r2SCAN+rVV10 predicts that monoclinic Cs2 Np2 Se6 Zr1 [C2/m] has an electron effective mass along [010] of 0.21 mₑ, an electron effective mass perpendicular to the bc plane of 0.72 mₑ and an electron effective mass along [001] of 1.6 mₑ.
DFT (r2SCAN) predicts that orthorhombic Ru4 Ta3 Zr1 [Pmmm] has an interband contribution to ε_2 at 3 eV of 28 and an interband contribution to ε_2 at 5 eV of 14.
r2SCAN+rVV10 predicts that triclinic Fe1 Fr4 Ga3 S8 [P1] has a hull distance of 24 meV per atom, a mass density of 4.71 g/cc and a ΔE_f with SOC of -1.164 eV/atom.
r2SCAN+rVV10 predicts that monoclinic As1 Pt1 S4 [C2/m] has an EFG tensor eigenvalue V_zz for As of 4.58 ×10²¹ V/m², an asymmetry parameter of the electric field gradient at As of 0.65, an absolute value of eQV_zz/h at the arsenic nucleus of 34.5 MHz and an As NQR frequency ν_NQR (highest line) of 18.4 MHz.
DFT (r2SCAN) predicts that tetragonal Ca1 Rh1 Ta1 [P4/nmm] has a plasma frequency ω_p of 4.03 eV, a root mean square (RMS) electron velocity on the Fermi surface of 5.10 ×10⁵ m/s, a product of electrical resistivity ρ and carrier mean free path λ of 15.9 ×10⁻¹⁶ Ω m², a minimum plasma frequency of 1.71 eV, a Drude plasma energy (maximum over directions) of 4.79 eV and a ρλ product along the best axis of 11.3 ×10⁻¹⁶ Ω m².
r2SCAN+SOC gives triclinic C8H14N4S [P-1] a spin-splitting energy ΔE (VB) of 0.00 meV, a k-linear spin-splitting coefficient of the valence band of 0.00 eV Å, a spin-splitting energy ΔE (CB) of 0.00 meV and a spin-splitting coefficient α for conduction electrons of 0.00 eV Å.
DFT (r2SCAN) gives tetragonal As4 Cr5 [I4/m] a volume per atom of 16.8 Å^3/atom.
DFT (r2SCAN) predicts that orthorhombic Ir2 Ta1 W1 [Pmma] has a Ta-5d N(E_F) per eV per Ta atom of 0.79, a W-5d N(E_F) per eV per W atom of 0.60 and an Ir-5d N(E_F) per eV per Ir atom of 0.35.
r2SCAN+rVV10 gives monoclinic In1 Sb2 Se1 [Pm] an E_form of -0.24 eV/atom.
r2SCAN+rVV10 predicts that orthorhombic Np1 Te4 Tl3 [Cmmm] has a computed E_g of 0.00 eV.
DFT (r2SCAN) predicts that tetragonal Pd4 Sr1 Zn8 [I4/mmm] has a perceptual lightness L* of 85, an a* (CIELAB colour) of 0.00, a yellowness (b*) of 10 and a chroma C* of 10.
DFT (r2SCAN) gives cuspidine-type Pr4Ga2O9 an E_form of -3.12 eV/atom.